- B3AsSb2 (I-4m2): DFT-PBEsol reciprocal of the direction-averaged inverse hole effective mass 0.213 m₀
- triple perovskite Ba₃CoTa₂O₉: DFT-r2SCAN formation enthalpy -3.06 eV/atom
- orthorhombic GePdO₂ (Imma): DFT-r2SCAN density of electronic states g(E) within roughly 0.4 eV on either side of the Fermi level 0.104 states/eV per atom
- trigonal FePtNi (P3m1), -2% isotropic strain within the (0001) plane: DFT-r2SCAN magnetic moment per atom 1.31 Bohr magnetons per atom
- TiWO5 (I4mm): r2SCAN+D3(BJ) (remark: doubtful) reciprocal of the direction-averaged inverse hole effective mass 1.452 m₀
- ordered W₀.₅Mo₀.₅Se₂, ultrathin sheet, both in-plane lattice constants changed by -1.6%: optB86b-vdW computed minimum direct band gap 1.520 eV
- hexagonal AgCuN (P-6m2): revPBE+D3(BJ)+SOC average volume per atom 13.3 Å³/atom
- Nd3Fe4Ni9B2 (P6/mmm): DFT-PBE formation enthalpy -0.27 eV/atom
- trigonal ordered W₀.₅Mo₀.₅N (P-3m1), -0.5% uniaxial strain parallel to [0001]: PET-OMat-S (machine-learned potential) average volume per atom 10.1 Å³/atom
- trigonal ordered Cd₀.₅Zn₀.₅Se (P3m1): PBE+D3(BJ) elastic stiffness c33 102.7 GPa, elastic stiffness c44 15.08 GPa, Poisson's ratio (Hill) 0.366, polycrystalline P-wave velocity 3.875 km s⁻¹, polycrystalline transverse sound velocity 1.781 km s⁻¹, Debye temperature Θ_D from the average sound velocity 201.7 K
- orthorhombic MoGa₄ (Immm): DFT-PBE (remark: doubtful: it includes the strain energy of another functional's geometry) formation enthalpy 0.10 eV/atom
- CrSiTe3, sheet: DFT-PBEsol ionization energy 4.92 eV